First-principles data

PBEsol on HSE06 geometries predicts that the complex formed by a substitutional hafnium impurity at the zirconium site and a native oxygen interstitial in monoclinic zirconia (#14) (charge -1, spin 1/2, about C1 symmetry, nucleus: Zr with 8 O at 2.07 to 2.33 Å, 2.11 Å from the atom with the most spin) (remark: this charge is never the stable one; the isotropic part lacks core polarization) has an axial hyperfine parameter b of ⁹¹Zr (defined by A∥ = a + 2b) of 0.30 MHz.